Formula & Symmetry & System & Theory & Calculated band gap [eV] \\
\hline
tetragonal InAlB$_{2}$As$_{4}$ & I$\bar{4}$2m & - & HSE & 1.02 \\
triclinic C$_{17}$H$_{13}$F$_{3}$O$_{5}$S & P$\bar{1}$ & at p = 0.5 GPa & rVV10 & 1.53 \\
C18H8B2N4O4 & P-1 & at 3 GPa & r²SCAN+rVV10 & 0.39 \\
RhBO3 & R-3c & - & DD-r²SCANH & 2.80 \\
rhombohedral Na$_{2}$AgTlF$_{6}$ & R3 & - & DFT-LDA & 1.01 \\
alpha-tetrathiafulvalene (C$_{6}$H$_{4}$S$_{4}$) & - & - & rVV10 & 1.22 \\
orthorhombic Au$_{6}$InSb & Pmm2 & -1.5% uniaxial strain parallel to [100] & HSE & 0.00 \\
W4Ag & I4/m & - & HSE & 0.00 \\